Calculations on GeSiO4 (I41md) ([001] axis strained by +2.25%, remaining dimensions unchanged) with DFT-PBEsol yield an average electron effective mass of 0.31 mₑ. With PBE+D3(BJ), we obtain for W4SeS7 (Cm) (biaxially strained by -0.8% in the (100) plane) (remark: doubtful) an average electron effective mass of 0.47 mₑ. Calculations on Zn3SSeTe (P3m1) with DFT-PBEsol (remark: doubtful: the gap is so narrow that the bands may be inverted) yield an average electron effective mass of 0.09 mₑ. With LAK, we obtain for AlIn3O6 (R3) an average electron effective mass of 0.26 mₑ. Calculations on ScLuTa2O8 (Imm2) with DFT-PBE yield an average electron effective mass of 1.00 mₑ. Calculations on LuBiAl2O6 (P4/mmm) with DFT-PBE yield an average electron effective mass of 0.33 mₑ. With DFT (LDA), we obtain for h-BN (biaxially strained by +1% in the (0001) plane) an average electron effective mass of 0.50 mₑ. Calculations on SnGeSi2O8 (Immm) with DFT-PBEsol yield an average electron effective mass of 0.30 mₑ. With rSCAN, we obtain for Sb2WO6 (Aea2) (biaxially strained by +4.5% in the (010) plane) (remark: doubtful) an average electron effective mass of 0.96 mₑ. With SCAN, we obtain for NaHSO4 (P21/c) (+2.4% shear strain between [100] and [010]) an average electron effective mass of 0.54 mₑ. With PBE+D4, we obtain for InGa3S4 (P3m1) an average electron effective mass of 0.18 mₑ. Calculations on CuP2 (P21/c) (+0.8% uniaxial strain along [010]) with DFT (LDA) yield an average electron effective mass of 0.63 mₑ. With DFT-PBE, we obtain for SiO2 (Fd-3m) (under an applied pressure of 4.5 GPa) an average electron effective mass of 0.60 mₑ. In the lab, SiO2 (amorphous) shows an electron mass of 0.5 m_e (film, tunnelling effective mass, thermally grown thin oxide, Fowler-Nordheim tunnelling). Calculations on ScBaPI2 (P-6m2) (under an applied pressure of 6 GPa) with r²SCAN+rVV10 yield an average electron effective mass of 1.03 mₑ. Calculations on K2Na2OI2 (I4/mmm) with DFT-PBEsol yield an average electron effective mass of 0.31 mₑ. Calculations on SnSi2O6 (C2) with GLLB-SC yield an average electron effective mass of 0.65 mₑ. Calculations on WMoO6 (Amm2) (uniaxially strained by +3% along [010]) with DFT-PBE (remark: doubtful) yield an average electron effective mass of 0.53 mₑ. Calculations on HfTiO4 (Pnc2) (biaxially strained by -2.4% in the (001) plane) with LAK (remark: doubtful) yield an average electron effective mass of 2.15 mₑ. Calculations on MgY2Te4 (P-6m2) with DFT (LDA) yield an average electron effective mass of 1.02 mₑ. Calculations on Sr3HfTi2O9 (P4/mmm) (-2.4% uniaxial strain along [001]) with r²SCAN+rVV10 yield an average electron effective mass of 0.68 mₑ. With DFT-PBEsol, we obtain for cubic BaTiO3 (+1.5% equibiaxial strain in (001), other strain components zero) an average electron effective mass of 0.58 mₑ. In experiments on BaTiO3 (P4mm), the electron mass is 6.5 m_e (n-type). With DFT-r2SCAN, we obtain for cubic perovskite CaHfO3 (Pm-3m) an average electron effective mass of 0.51 mₑ. Calculations on matlockite-type BaFCl (under an applied pressure of 1 GPa) with DFT-r2SCAN yield an average electron effective mass of 0.54 mₑ. With DFT-PBEsol, we obtain for Zr2TiSiO8 (I-4) an average electron effective mass of 2.38 mₑ.